Calculated properties

Task: estimate the LDA on r²SCAN+rVV10 geometries result for a shorted thin-film capacitor of wurtzite-structured Al0.75Y0.25N(0001) with Ta-terminated TaN(111) as top and bottom electrodes (tFE = 8 cation layers, ordered alloy (minority-cation zigzag chains), B1-TaN strained to match the FE, single domain, abrupt electrode/FE interfaces) (remark: the same calculation in HSE06 missed its lab check; the electrode is strained by up to 7.8%; an electrode reconstructed).
Answer: electron barrier height for polarization directed away from the interface 0.80 eV, Schottky barrier for electrons ΦBn (P toward the contact) 1.18 eV, Φp (P pointing away from the interface) 1.99 eV and hole Schottky barrier height with polarization pointing toward the interface 1.61 eV

Q: What does r²SCAN+rVV10 give for a shorted ferroelectric capacitor of (001)-oriented ZrO2 (space group Pca2_1) with LaO-terminated LaNiO3(001) electrodes (8 cation planes thick, cubic perovskite LaNiO3 strained to fit the film, abrupt single-domain model, polarization counted from cubic fluorite) (remark: the same calculation in HSE06 missed its lab check; the electrode is strained by up to 5.7%; an electrode reconstructed)?
A: The electron barrier height for polarization directed away from the interface is 2.69 eV, the Schottky barrier for electrons ΦBn (P toward the contact) is 2.38 eV, the Φp (P pointing away from the interface) is 1.68 eV and the hole Schottky barrier height with polarization pointing toward the interface is 1.99 eV.

Q: What does spin-polarized r²SCAN+rVV10 on geometries relaxed without spin give for FE PbTiO3 (tetragonal, P4mm, (001) orientation) contacted on both sides by TiN(001) electrodes shorted together (17 cation planes thick, ending in PbO, rock-salt TiN strained to fit the film, abrupt single-domain model) (remark: the same calculation in HSE06 missed its lab check; the electrode is strained by up to 8.1%; carriers spilled into the film in r2SCAN+rVV10, so barriers and fields reflect a pinned band edge, not the interface)?
A: The electron barrier height for polarization directed away from the interface is -0.11 eV, the Schottky barrier for electrons ΦBn (P toward the contact) is -0.05 eV, the Φp (P pointing away from the interface) is 2.15 eV and the hole Schottky barrier height with polarization pointing toward the interface is 2.09 eV.

Task: estimate the HSE06 band edges on the r²SCAN+rVV10 line-up result for the Al(111)/w-Al0.67Sc0.33N(0001)/Al(111) capacitor in short circuit (monodomain ferroelectric 12 cation layers thick, fcc Al strained to be commensurate with it, less abundant cation ordered into zigzag chains, sharp interfaces) (remark: this method missed its lab check; an electrode reconstructed).
Answer: electron barrier height for polarization directed away from the interface 1.25 eV, Schottky barrier for electrons ΦBn (P toward the contact) 1.46 eV, Φp (P pointing away from the interface) 2.99 eV and hole Schottky barrier height with polarization pointing toward the interface 2.78 eV

Q: What does HSE06 band edges on the r²SCAN+rVV10 line-up give for a shorted capacitor of wurtzite Al0.67Sc0.33N (0001) between Ti-ended TiN(111) electrodes (8 cation planes thick, ordered alloy with zigzag chains of the rarer cation, rock-salt TiN strained to fit the film, abrupt single-domain model, with 2/3 N added for each outermost cation at its top interface, polarized away from the top interface) (remark: this method missed its lab check; the electrode is strained by up to 5.6%; an electrode reconstructed)?
A: The electron barrier height for polarization directed away from the interface is 2.20 eV, the Schottky barrier for electrons ΦBn (P toward the contact) is 2.04 eV, the Φp (P pointing away from the interface) is 2.06 eV and the hole Schottky barrier height with polarization pointing toward the interface is 2.22 eV.

Q: What does LDA on r²SCAN+rVV10 geometries give for an orthorhombic (Pca2_1) ZrO2(001) ferroelectric capacitor with N-terminated WN(0001) electrodes at zero bias (8 cation layers thick, NiAs-type WN strained to match the film, abrupt interfaces, single domain, polarization referenced to cubic fluorite) (remark: the same calculation in HSE06 missed its lab check; the electrode is strained by up to 6.8%; an electrode reconstructed)?
A: The electron barrier height for polarization directed away from the interface is 1.06 eV, the Schottky barrier for electrons ΦBn (P toward the contact) is 2.58 eV, the Φp (P pointing away from the interface) is 2.77 eV and the hole Schottky barrier height with polarization pointing toward the interface is 1.26 eV.

Q: What does r²SCAN+rVV10 give for a WSi2/ZrO2/WSi2 capacitor (polar Pca2_1 (001) film, (110) electrodes, short-circuited) (8 cation planes thick, tetragonal WSi2 strained to fit the film, abrupt single-domain model, polarization counted from cubic fluorite) (remark: the same calculation in HSE06 missed its lab check; the electrode is strained by up to 7.2%)?
A: The electron barrier height for polarization directed away from the interface is 1.37 eV, the Schottky barrier for electrons ΦBn (P toward the contact) is 2.05 eV, the Φp (P pointing away from the interface) is 3.06 eV and the hole Schottky barrier height with polarization pointing toward the interface is 2.38 eV.

Q: What does PBEsol with a finer k-mesh on r²SCAN+rVV10 geometries give for a shorted capacitor of wurtzite Al0.67Sc0.33N (0001) between Al-ended CoAl(001) electrodes (8 cation planes thick, ordered alloy with zigzag chains of the rarer cation, CsCl-type CoAl strained to fit the film, abrupt single-domain model) (remark: the same calculation in HSE06 missed its lab check; sensitive to spin)?
A: The electron barrier height for polarization directed away from the interface is 0.43 eV, the Schottky barrier for electrons ΦBn (P toward the contact) is 1.24 eV, the Φp (P pointing away from the interface) is 2.46 eV and the hole Schottky barrier height with polarization pointing toward the interface is 1.66 eV.

Task: estimate the PBEsol with a finer k-mesh on r²SCAN+rVV10 geometries result for a shorted capacitor of polar (Pca21) Hf0.5Zr0.5O2 (001) between Mo(110) electrodes (8 cation planes thick, ordered alloy, bcc Mo strained to fit the film, abrupt single-domain model, polarization counted from cubic fluorite, with 1/2 O added for each outermost cation at its top interface, polarized toward the top interface) (remark: the same calculation in HSE06 missed its lab check).
Answer: electron barrier height for polarization directed away from the interface 1.36 eV, Schottky barrier for electrons ΦBn (P toward the contact) 1.28 eV, Φp (P pointing away from the interface) 2.68 eV and hole Schottky barrier height with polarization pointing toward the interface 2.76 eV

Task: estimate the TASK on r²SCAN+rVV10 geometries result for the Mo(110)/w-AlN(0001)/Mo(110) capacitor in short circuit (8-cation-layer monodomain film, abrupt interfaces, body-centered cubic molybdenum strained to match) (remark: the same calculation in HSE06 missed its lab check).
Answer: electron barrier height for polarization directed away from the interface 3.03 eV, Schottky barrier for electrons ΦBn (P toward the contact) 3.70 eV, Φp (P pointing away from the interface) 3.00 eV and hole Schottky barrier height with polarization pointing toward the interface 2.32 eV

Task: estimate the PBEsol with a finer k-mesh on r²SCAN+rVV10 geometries result for a shorted thin-film capacitor of wurtzite-structured Al0.75Sc0.25N(0001) with N-terminated ZrN(111) as top and bottom electrodes (monodomain film with 8 cation planes, chemically ordered with the minority cation in zigzag chains, lattice mismatch taken up by straining the rocksalt ZrN) (remark: the same calculation in HSE06 missed its lab check; an electrode reconstructed; an interface reacted).
Answer: electron barrier height for polarization directed away from the interface 2.65 eV, Schottky barrier for electrons ΦBn (P toward the contact) 2.15 eV, Φp (P pointing away from the interface) 0.72 eV and hole Schottky barrier height with polarization pointing toward the interface 1.22 eV

Q: What does HSE06 band edges on the r²SCAN+rVV10 line-up give for a shorted MIM structure with ruthenium-terminated RuAl(001) plates and a (001)-oriented P4mm BaTiO3 insulator (thickness 17 cation planes, terminated by BaO, RuAl in the CsCl structure strained to match the ferroelectric, abrupt junctions, single-domain state) (remark: this method missed its lab check; the electrode is strained by up to 5.9%; carriers spilled into the film in r2SCAN+rVV10, so barriers and fields reflect a pinned band edge, not the interface)?
A: The electron barrier height for polarization directed away from the interface is 0.42 eV, the Schottky barrier for electrons ΦBn (P toward the contact) is 0.21 eV, the Φp (P pointing away from the interface) is 2.91 eV and the hole Schottky barrier height with polarization pointing toward the interface is 3.12 eV.